Simulation summary

compound	symmetry	theory	remark	ΔH_mix relative to Ni2Cu2Al3 (I4mm) and Ni2Cu2In3 (I4mm) [meV per atom]
Ni2Cu2AlIn2	#38	r²SCAN+rVV10	doubtful: it includes the strain energy of another functional's geometry	44.03
Ni2Cu2Al2In	#38	HSE06	doubtful: it includes the strain energy of another functional's geometry	44.13